DFT results

initially bare Al(100), after adsorbing 18.9 F per nm², removal of one surface atom as AlF(g), 1.27 nm² cell / RPBE//r²SCAN+rVV10 (remark: not checked against measurements; a rebuilt layer, which a real surface needn't reach; an upper bound) / lowest removal energy found among the sites, with any ligands supplied by the surface 1.32 eV
H-terminated Si(111) (one H per top Si atom) with 5.2 HCl per nm² adsorbed, removal of one surface atom as SiCl2(g), surface unit cell of 1.15 nm² / HSE06//r²SCAN+rVV10 (remark: not checked against measurements; a rebuilt layer, which a real surface needn't reach; an upper bound) / lowest removal energy found among the sites, with any ligands supplied by the surface 1.48 eV
SiO2(0001) (α-quartz, 9.7 geminal silanols per nm² as prepared) after adsorption of HF to a coverage of 4.2 per nm², removal of one surface atom as H2O(g), surface unit cell of 1.44 nm² / RPBE//r²SCAN+rVV10 (remark: not checked against measurements; a rebuilt layer, which a real surface needn't reach; an upper bound) / lowest removal energy found among the sites, with any ligands supplied by the surface 0.35 eV
initially bare AlN(10-10) with 1.1 N per nm² removed and 3 Cl put in place of each, removal of one surface atom as AlCl3(g), surface unit cell of 0.93 nm² / rev-vdW-DF2//r²SCAN+rVV10 (remark: not checked against measurements; an upper bound) / lowest removal energy found among the sites, with any ligands supplied by the surface 6.83 eV
hydroxylated anatase TiO2(001) (4.7 nm⁻² terminal OH) with 3.1 nm⁻² adsorbed HCl, removal of one surface atom as H2O(g), surface unit cell of 1.28 nm² / rev-vdW-DF2//r²SCAN+rVV10 (remark: not checked against measurements; an upper bound) / lowest removal energy found among the sites, with any ligands supplied by the surface 1.18 eV
Si0.5Ge0.5(100)-(2×1), one H per dimer atom, with 6.5 H per nm² then replaced by Cl, removal of one surface atom as GeCl4(g), surface unit cell of 1.23 nm² / RPBE//r²SCAN+rVV10 (remark: not checked against measurements; an upper bound; one random arrangement of the alloy) / lowest removal energy found among the sites, with any ligands supplied by the surface 5.11 eV
surface formed by adsorbing HCl on bare InP(110) at an areal density of 4.1 nm⁻², removal of one surface atom as InCl(g), surface unit cell of 1.47 nm² / RPBE//r²SCAN+rVV10 (remark: not checked against measurements; an upper bound) / lowest removal energy found among the sites, with any ligands supplied by the surface 1.90 eV
rearranged OH-bearing amorphous Al2O3 slab with 3.6 Br atoms per nm² in place of OH, removal of one surface atom as AlBr3(g), surface unit cell of 1.11 nm² / r²SCAN+rVV10 (remark: not checked against measurements; a rebuilt layer, which a real surface needn't reach; an upper bound; one patch of a glass that a learned potential made) / lowest removal energy found among the sites, with any ligands supplied by the surface 6.16 eV
initially bare CoSi2(111), ending in a Si-Co-Si trilayer, after adsorbing 8.2 F per nm², removal of one surface atom as SiF4(g), surface unit cell of 1.10 nm² / r²SCAN+rVV10 (remark: not checked against measurements; an upper bound) / lowest removal energy found among the sites, with any ligands supplied by the surface 2.67 eV
initially bare TiN(100), after adsorbing 16.8 Br per nm², removal of one surface atom as Ti(g), 0.71 nm² cell / RPBE//r²SCAN+rVV10 (remark: not checked against measurements; a rebuilt layer, which a real surface needn't reach; an upper bound; the slab may be too thin) / lowest removal energy found among the sites, with any ligands supplied by the surface 10.02 eV
O-covered Pt(111) at a coverage of 3.7 O atoms/nm², starting from the clean surface, removal of one surface atom as Pt(g), surface unit cell of 0.80 nm² / r²SCAN+rVV10 (remark: not checked against measurements; an upper bound) / lowest removal energy found among the sites, with any ligands supplied by the surface 7.09 eV
initially bare wurtzite ZnO(10-10), after adsorbing 3.0 HF per nm², removal of one surface atom as ZnF2(g), 1.34 nm² cell / RPBE//r²SCAN+rVV10 (remark: not checked against measurements; an upper bound) / lowest removal energy found among the sites, with any ligands supplied by the surface 2.16 eV
Cl-covered Mo(100) at a coverage of 7.6 Cl atoms/nm², starting from the clean surface, removal of one surface atom as Mo(g), surface unit cell of 0.79 nm² / rev-vdW-DF2//r²SCAN+rVV10 (remark: not checked against measurements; an upper bound; r2SCAN+rVV10's magnetism here may be an artefact) / lowest removal energy found among the sites, with any ligands supplied by the surface 7.09 eV
initially bare amorphous InGaZnO4, after adsorbing 1.7 HBr per nm², removal of one surface atom as H2O(g), 1.16 nm² cell / rev-vdW-DF2//r²SCAN+rVV10 (remark: not checked against measurements; a rebuilt layer, which a real surface needn't reach; an upper bound; one patch of a glass that a learned potential made) / lowest removal energy found among the sites, with any ligands supplied by the surface 2.07 eV
initially bare Ni(110), after adsorbing 11.8 H per nm², removal of one surface atom as Ni(g), 0.68 nm² cell / RPBE//r²SCAN+rVV10 (remark: not checked against measurements; an upper bound; its electronic state is in doubt) / lowest removal energy found among the sites, with any ligands supplied by the surface 4.40 eV
initially bare NiAl(110), after adsorbing 17.3 F per nm², removal of one surface atom as AlF3(g), 0.92 nm² cell / rev-vdW-DF2//r²SCAN+rVV10 (remark: not checked against measurements; a rebuilt layer, which a real surface needn't reach; an upper bound) / lowest removal energy found among the sites, with any ligands supplied by the surface 2.43 eV
monolayer MoS2 with 5.7 H per nm² adsorbed, removal of one surface atom as H2S(g), surface unit cell of 1.40 nm² / r²SCAN+rVV10 (remark: not checked against measurements; an upper bound; this coverage is unstable against its neighbours, or a lower structure was missed) / lowest removal energy found among the sites, with any ligands supplied by the surface -1.55 eV
initially bare Ir(111), after adsorbing 7.9 N per nm², removal of one surface atom as Ir(g), 0.76 nm² cell / r²SCAN+rVV10 (remark: not checked against measurements; an upper bound) / lowest removal energy found among the sites, with any ligands supplied by the surface 8.52 eV
F-terminated rutile SnO2(110) (terminal fluorine 4.7 nm⁻², bridging fluorine 4.7 nm⁻²) with HF then adsorbed at a coverage of 1.6 nm⁻², removal of one surface atom as H2O(g), surface unit cell of 1.29 nm² / RPBE//r²SCAN+rVV10 (remark: not checked against measurements; an upper bound; sensitive to the slab's thickness) / lowest removal energy found among the sites, with any ligands supplied by the surface 3.79 eV
HCl/m-ZrO2(-111) at a coverage of 3.0 HCl per nm², starting from the clean surface, removal of one surface atom as ZrCl4(g), surface unit cell of 1.33 nm² / rev-vdW-DF2//r²SCAN+rVV10 (remark: not checked against measurements; an upper bound) / lowest removal energy found among the sites, with any ligands supplied by the surface 5.24 eV
4H-SiC(0001), with one H on each top Si atom, after replacing 6.1 H per nm² by F, removal of one surface atom as CF4(g), surface unit cell of 0.98 nm² / r²SCAN+rVV10 (remark: not checked against measurements; an upper bound; on the hexagonally stacked one of this polytype's two terraces) / lowest removal energy found among the sites, with any ligands supplied by the surface 16.53 eV
I-covered Cu(111) at a coverage of 6.1 I atoms/nm², starting from the clean surface, removal of one surface atom as CuI(g), surface unit cell of 0.66 nm² / RPBE//r²SCAN+rVV10 (remark: not checked against measurements; an upper bound) / lowest removal energy found among the sites, with any ligands supplied by the surface 2.62 eV
initially adsorbate-free β-Si3N4(0001) surface in a rearranged configuration, with N atoms replaced at an areal density of 2.0 nm⁻², each by 3 Cl, removal of one surface atom as SiCl4(g), surface unit cell of 1.50 nm² / r²SCAN+rVV10 (remark: not checked against measurements; a rebuilt layer, which a real surface needn't reach; an upper bound) / lowest removal energy found among the sites, with any ligands supplied by the surface 9.54 eV
fluorinated cubic bixbyite In2O3(111), with 3.4 bridging F per nm², after replacing 1.7 O per nm² by 2 F each, removal of one surface atom as InF3(g), surface unit cell of 1.78 nm² / HSE06//r²SCAN+rVV10 (remark: not checked against measurements; an upper bound) / lowest removal energy found among the sites, with any ligands supplied by the surface 4.43 eV